Calculated properties

PdAuIn<sub>2</sub> (#164), gold-197 Mössbauer spectra by DFT (r2SCAN) → quadrupole splitting (Au) -3.51 mm/s, field gradient Vzz (Au) -33.1 ×10²¹ V/m², field gradient's asymmetry (Au) 0.00
SrIr<sub>2</sub>Zn<sub>9</sub> (#141), iridium-193 Mössbauer spectra by DFT (r2SCAN) → quadrupole splitting (Ir) 2.46 mm/s, field gradient Vzz (Ir) 15.0 ×10²¹ V/m², field gradient's asymmetry (Ir) 0.65
BaAuGe<sub>3</sub> (#107), gold-197 Mössbauer spectra by DFT (r2SCAN) → quadrupole splitting (Au) -0.29 mm/s, field gradient Vzz (Au) -2.75 ×10²¹ V/m², field gradient's asymmetry (Au) 0.00
Ag<sub>2</sub>Au<sub>4</sub>In (#139), gold-197 Mössbauer spectra by DFT (r2SCAN) → quadrupole splitting (Au) -1.15 mm/s, field gradient Vzz (Au) -10.0 ×10²¹ V/m², field gradient's asymmetry (Au) 0.74
Cu14AuAs (Amm2), 197Au Mössbauer spectrum by DFT (r2SCAN) → quadrupole splitting (Au) -1.59 mm/s, field gradient Vzz (Au) -13.2 ×10²¹ V/m², field gradient's asymmetry (Au) 0.94
Rb<sub>2</sub>AuSbS<sub>4</sub> (#57), gold-197 Mössbauer spectra by r2SCAN+rVV10 → quadrupole splitting (Au) -5.91 mm/s, field gradient Vzz (Au) -55.7 ×10²¹ V/m², field gradient's asymmetry (Au) 0.04
Li<sub>2</sub>Mg<sub>3</sub>Ir<sub>2</sub>Al (#115), iridium-193 Mössbauer spectra by DFT (r2SCAN) → quadrupole splitting (Ir) 0.60 mm/s, field gradient Vzz (Ir) 3.49 ×10²¹ V/m², field gradient's asymmetry (Ir) 0.85
CaLaAuSe<sub>3</sub> (#63), gold-197 Mössbauer spectra by r2SCAN+rVV10 → quadrupole splitting (Au) 1.28 mm/s, field gradient Vzz (Au) 10.9 ×10²¹ V/m², field gradient's asymmetry (Au) 0.81
Ba3Au2Al2 (Immm), 197Au Mössbauer spectrum by DFT (r2SCAN) → quadrupole splitting (Au) -3.53 mm/s, field gradient Vzz (Au) -32.5 ×10²¹ V/m², field gradient's asymmetry (Au) 0.38
La<sub>2</sub>AuAl (#123), gold-197 Mössbauer spectra by DFT (r2SCAN) → quadrupole splitting (Au) -0.07 mm/s, field gradient Vzz (Au) -0.71 ×10²¹ V/m², field gradient's asymmetry (Au) 0.00
gold difluoride (#64), gold-197 Mössbauer spectra by r2SCAN+rVV10 → quadrupole splitting (Au) -0.86 mm/s, field gradient Vzz (Au) -7.80 ×10²¹ V/m², field gradient's asymmetry (Au) 0.45
WIrB<sub>4</sub> (#187), iridium-193 Mössbauer spectra by DFT (r2SCAN) → quadrupole splitting (Ir) -2.97 mm/s, field gradient Vzz (Ir) -19.3 ×10²¹ V/m², field gradient's asymmetry (Ir) 0.00
Pd4Pt3Au2 (C2/m), 197Au Mössbauer spectrum by DFT (r2SCAN) → quadrupole splitting (Au) -0.27 mm/s, field gradient Vzz (Au) -2.25 ×10²¹ V/m², field gradient's asymmetry (Au) 0.85
Ti3AuGa2 (P4/mmm), 197Au Mössbauer spectrum by DFT (r2SCAN) → quadrupole splitting (Au) -1.79 mm/s, field gradient Vzz (Au) -16.9 ×10²¹ V/m², field gradient's asymmetry (Au) 0.01
Pd5AuTe (P4/mmm, #123), gold-197 Mössbauer spectra by DFT (r2SCAN) → quadrupole splitting (Au) 0.10 mm/s, field gradient Vzz (Au) 0.98 ×10²¹ V/m², field gradient's asymmetry (Au) 0.00
Ba<sub>2</sub>AuP<sub>3</sub> (#69), gold-197 Mössbauer spectra by r2SCAN+rVV10 → quadrupole splitting (Au) -4.70 mm/s, field gradient Vzz (Au) -40.3 ×10²¹ V/m², field gradient's asymmetry (Au) 0.80
Mg<sub>2</sub>Pd<sub>5</sub>Au<sub>2</sub> (#12), gold-197 Mössbauer spectra by DFT (r2SCAN) → quadrupole splitting (Au) 0.89 mm/s, field gradient Vzz (Au) 8.32 ×10²¹ V/m², field gradient's asymmetry (Au) 0.24
AuNb2S6 (C2/m), 197Au Mössbauer spectrum by r2SCAN+rVV10 → quadrupole splitting (Au) 1.61 mm/s, field gradient Vzz (Au) 15.1 ×10²¹ V/m², field gradient's asymmetry (Au) 0.22
La<sub>4</sub>AuIn<sub>3</sub> (#123), gold-197 Mössbauer spectra by DFT (r2SCAN) → quadrupole splitting (Au) 0.54 mm/s, field gradient Vzz (Au) 5.09 ×10²¹ V/m², field gradient's asymmetry (Au) 0.00
Hf<sub>3</sub>Ru<sub>2</sub>Au (#123), gold-197 Mössbauer spectra by DFT (r2SCAN) → quadrupole splitting (Au) 0.15 mm/s, field gradient Vzz (Au) 1.44 ×10²¹ V/m², field gradient's asymmetry (Au) 0.00
HfAu<sub>2</sub>Zn<sub>8</sub> (#71), gold-197 Mössbauer spectra by DFT (r2SCAN) → quadrupole splitting (Au) -1.39 mm/s, field gradient Vzz (Au) -13.1 ×10²¹ V/m², field gradient's asymmetry (Au) 0.08
RbTlAu<sub>2</sub>Se<sub>2</sub> (#38), gold-197 Mössbauer spectra by r2SCAN+rVV10 → quadrupole splitting (Au) -5.03 mm/s, field gradient Vzz (Au) -47.3 ×10²¹ V/m², field gradient's asymmetry (Au) 0.13
Sr<sub>2</sub>IrP (#38), iridium-193 Mössbauer spectra by r2SCAN+rVV10 → quadrupole splitting (Ir) -8.14 mm/s, field gradient Vzz (Ir) -52.8 ×10²¹ V/m², field gradient's asymmetry (Ir) 0.06
TaPd<sub>8</sub>Au<sub>2</sub> (#12), gold-197 Mössbauer spectra by DFT (r2SCAN) → quadrupole splitting (Au) 0.21 mm/s, field gradient Vzz (Au) 1.70 ×10²¹ V/m², field gradient's asymmetry (Au) 0.98
CaIrZnSi<sub>2</sub> (#119), iridium-193 Mössbauer spectra by DFT (r2SCAN) → quadrupole splitting (Ir) -1.87 mm/s, field gradient Vzz (Ir) -12.1 ×10²¹ V/m², field gradient's asymmetry (Ir) 0.00
Hf<sub>2</sub>TiAu (#123), gold-197 Mössbauer spectra by DFT (r2SCAN) → quadrupole splitting (Au) -2.01 mm/s, field gradient Vzz (Au) -19.0 ×10²¹ V/m², field gradient's asymmetry (Au) 0.00
La<sub>3</sub>Au<sub>2</sub>Sn<sub>2</sub> (#12), gold-197 Mössbauer spectra by DFT (r2SCAN) → quadrupole splitting (Au) 3.30 mm/s, field gradient Vzz (Au) 30.5 ×10²¹ V/m², field gradient's asymmetry (Au) 0.35
RuIrF<sub>6</sub> (#148), iridium-193 Mössbauer spectra by DFT (r2SCAN) → quadrupole splitting (Ir) -0.25 mm/s, field gradient Vzz (Ir) -1.60 ×10²¹ V/m², field gradient's asymmetry (Ir) 0.00
Ti<sub>5</sub>AuAl<sub>2</sub> (#139), gold-197 Mössbauer spectra by DFT (r2SCAN) → quadrupole splitting (Au) 0.44 mm/s, field gradient Vzz (Au) 4.10 ×10²¹ V/m², field gradient's asymmetry (Au) 0.00
AgAu (#141), gold-197 Mössbauer spectra by DFT (r2SCAN) → quadrupole splitting (Au) -0.23 mm/s, field gradient Vzz (Au) -2.19 ×10²¹ V/m², field gradient's asymmetry (Au) 0.00
LaAgAu<sub>4</sub> (#216), gold-197 Mössbauer spectra by DFT (r2SCAN) → quadrupole splitting (Au) -2.37 mm/s, field gradient Vzz (Au) -22.3 ×10²¹ V/m², field gradient's asymmetry (Au) 0.00
Au<sub>2</sub>SnTe<sub>3</sub> (#44), gold-197 Mössbauer spectra by r2SCAN+rVV10 → quadrupole splitting (Au) -0.79 mm/s, field gradient Vzz (Au) -6.70 ×10²¹ V/m², field gradient's asymmetry (Au) 0.84